Computed values

At the r2SCAN level, Al₃Ni₂Ca [P6/mmm, no. 191] shows a permittivity at 633 nm (ε1) of -6.2 and a permittivity at 633 nm (ε2) of 9.5.
At the r2SCAN level, SnMgCa₂N [P4/mmm, no. 123] shows a states at the Fermi level per eV per atom of its element (Ca 3d) of 0.21, a states at the Fermi level per eV per atom of its element (Sn 5s) of 0.010, a states at the Fermi level per eV per atom of its element (Sn 5p) of 0.91 and a states at the Fermi level per eV per atom of its element (N 2p) of 0.29.
At the r2SCAN level, Al₅Y₃ [Cmcm, no. 63] shows an electrons per atom (filled shells, Y 4d) of 2.2, a band centre from the Fermi level (filled shells, Y 4d) of -1.68 eV, an electrons per atom (filled shells, Al 3p) of 2.2 and a band centre from the Fermi level (filled shells, Al 3p) of -2.42 eV.
According to r2SCAN+U, CoFe₅P₆O₂₄ [R3, no. 146] has a hole mass (in the ab plane) of 3.4 m_e and a hole mass (along c) of 13 m_e.